Computed values

TiNiGe in Pnma (-0.75% biaxial strain in the (001) plane) was studied in HISS, where its average volume per atom equals 13.3 Å^3/atom.

wurtzite ZnTe in P63mc (+2% biaxial strain in the (11-20) plane) was studied in r²SCAN, where its lowest zone-centre optic mode frequency (negative when imaginary) equals 44.29 cm^-1.

O<sub>7</sub>Sr<sub>2</sub>Ta<sub>2</sub> in Cmcm, #63 (applied [100]–[001] shear of +3.38%) was studied in GW (G0W0@PBEsol), where its theoretical lowest direct band-gap energy E<sub>dir</sub> equals 4.634 eV. In experiments on unstrained O7Sr2Ta2 (Cmcm), the band gap is 4.6 eV (powder).

InGaAl2Sb2As2 in Cm was studied in r²SCAN, where its ΔE<sub>f</sub> equals -0.35 eV atom⁻¹.

BaCuAuF6 in C2 was studied in PBEsol+SOC, where its total magnetic moment per atom equals 0.00 μB/atom.

Ba3Al2MoO9 in P-3m1 was studied in PBEsol, where its C44 equals 64.74 GPa, its highest Γ-point phonon frequency of the simulation cell equals 740.0 cm^-1, its Poisson's ratio from the Hill-averaged bulk and shear moduli equals 0.287, its longitudinal wave velocity of the polycrystalline aggregate equals 6.321 km/s, its polycrystalline shear wave velocity equals 3.454 km/s and its Debye temperature from elastic wave velocities equals 498.9 K.

Within r²SCAN, CrRuTaZr in P4mm, #99 (in the TaNbCrRu lattice) is found to have an electronic density of states near the Fermi level (within about 0.2 eV) of 0.506 states/eV per atom, a Fermi-surface average of v<sub>F</sub> of 5.073 10⁵ m/s, a near-E<sub>F</sub> spin polarization of -50.01 % and a largest local spin magnetic moment μ<sub>spin</sub> of 1.040 μ_B.

Within TM, AsNi<sub>6</sub>Si in P4/mmm, #123 is found to have a ΔE<sub>f</sub> of -0.40 eV atom⁻¹.

Al<sub>2</sub>SeTe in R3m, #160 was studied in PBEsol+D3, where its C13 equals 14.60 GPa, its C33 equals 41.74 GPa, its C44 equals 10.77 GPa and its Poisson's ratio from the Hill-averaged bulk and shear moduli equals 0.262.

Within PET-MAD-S 1.6 (machine-learned potential), NbO<sub>8</sub>VY<sub>2</sub> in I-4, #82 is found to have a bulk modulus B of 142 GPa.

O<sub>4</sub>SiZn<sub>2</sub> in I-42m, #121 was studied in rigid-ion Morse (force field), where its G<sub>VRH</sub> equals 28.71 GPa, its VRH-averaged elastic modulus E equals 79.37 GPa, its C11 equals 130.7 GPa, its C12 equals 96.76 GPa, its C13 equals 107.0 GPa and its C33 equals 130.9 GPa.

Within PBEsol, Au<sub>3</sub>Mo in R-3m, #166 is found to have a Debye temperature from elastic wave velocities of 174.3 K.

In2Sn2IBr5 in Cm was studied in PET-MAD-S 1.6 (machine-learned potential), where its average volume per atom equals 37.4 Å^3/atom.

Within LDA, MgSe<sub>2</sub>Zn in Pna2<sub>1</sub>, #33 is found to have an electron band mass of 0.14 mₑ.

Cs2Mg2SbBi in P4mm was studied in PBEsol, where its electron band mass equals 0.28 mₑ.

Within r²SCAN, CCu<sub>2</sub>Ru<sub>2</sub>Y in P4/mmm, #123 (in the YRu<sub>2</sub>Zn<sub>2</sub>C lattice) is found to have an electronic density of states near the Fermi level (within about 0.2 eV) of 0.767 states/eV per atom, a Drude plasma energy ħω_p averaged over directions of 3.408 eV, a basal-plane Drude plasma energy ħω_p of 3.300 eV, a free-carrier plasma energy in the c direction of 3.616 eV, a ρ<sub>0λ</sub> averaged over transport directions of 13.32 10⁻¹⁶ Ω m² and a ρ<sub>0λ</sub> within the basal plane of 13.51 10⁻¹⁶ Ω m².

Within HISS, Cd<sub>2</sub>Cu in Fm-3m, #225 is found to have an average volume per atom of 20.6 Å^3/atom.

Within PBEsol, CNbRuZr in P6<sub>3</sub>mc, #186 is found to have a C33 of 405.6 GPa, a C44 of 59.32 GPa, a Poisson's ratio from the Hill-averaged bulk and shear moduli of 0.321, a longitudinal wave velocity of the polycrystalline aggregate of 6.289 km/s, a polycrystalline shear wave velocity of 3.231 km/s and a Debye temperature from elastic wave velocities of 444.2 K.

HgNa<sub>2</sub>S<sub>4</sub>Si in I-42m, #121 was studied in vdW-DF3-opt2, where its C11 equals 47.91 GPa, its C12 equals 39.01 GPa, its C13 equals 29.51 GPa, its C33 equals 62.58 GPa and its C44 equals -0.50 GPa.

Within BEEF-vdW, Ag<sub>2</sub>Au<sub>3</sub>In in P-6m2, #187 is found to have an electronic density of states near the Fermi level (within about 0.2 eV) of 0.292 states/eV per atom.

Al<sub>2</sub>Bi<sub>2</sub>GaP in P3m1, #156 was studied in PET-OMAD-S (machine-learned potential), where its ΔE<sub>f</sub> equals 0.03 eV atom⁻¹.

Within vdW-DF2, Ca<sub>2</sub>O<sub>5</sub>Zn<sub>3</sub> in R-3m, #166 is found to have a theoretical lowest direct band-gap energy E<sub>dir</sub> of 2.346 eV.

Within PBEsol, MgZn2C3N6 in C2/m is found to have an average volume per atom of 10.6 Å^3/atom.

Within r²SCAN, Cd<sub>3</sub>Nb in Pm-3m, #221 (remark: without LO-TO splitting) is found to have a maximum zone-center phonon frequency (no LO-TO splitting) of 187 cm^-1.